Simulation summary

formula  system  theory  remark  result
InGaZnO4 (R3m) with Hf on 4% of the In sites (4.9×10²⁰ cm⁻³)  crystal with Ga and Zn in separate layers, periodic array of neutral dopants, at the undoped r2SCAN lattice, site symmetry 3m, no spin-orbit coupling  r²SCAN  not checked against measurements; another form is close in energy, and other methods may prefer it  cell volume times rms matrix element of the dopant potential between conduction states separated by 0.50 Å⁻¹ and lying 0.80 eV from the band edge 17 eV Å³
R-3c α-Ga2O3 with 1.56% Mo_Ga (Mo concentration 6.5×10²⁰ cm⁻³)  periodic array of neutral dopants, at the undoped r2SCAN lattice, no spin-orbit coupling  r²SCAN  not checked against measurements  cell volume times rms matrix element of the dopant potential between conduction states separated by 0.59 Å⁻¹ and lying 1.04 eV from the band edge 33 eV Å³
GaN (P63mc) with P on 1.39% of the N sites (6.1×10²⁰ cm⁻³)  periodic array of neutral dopants, at the undoped r2SCAN lattice, no spin-orbit coupling  LAK on r²SCAN geometries  not checked against measurements  cell volume times rms matrix element of the dopant potential between conduction states separated by 0.40 Å⁻¹ and lying 0.65 eV from the band edge 29 eV Å³
O-doped InN (P63mc, 6.25% of N sites substituted, 2.0×10²¹ cm⁻³)  periodic array of neutral dopants, at the undoped r2SCAN lattice, no spin-orbit coupling  LAK on r²SCAN geometries  not checked against measurements  cell volume times rms matrix element of the dopant potential between conduction states separated by 0.55 Å⁻¹ and lying 1.44 eV from the band edge 39 eV Å³